DFT-r2SCAN predicts that GdIrCu (space group Imma) has a site moments (Gd) of 7.10 μB and a site moments (Ir) of -0.15 μB.

DFT-r2SCAN predicts that tetragonal Cs3AgF5 (space group P4/mbm) has a site moments (Ag) of 0.53 μB.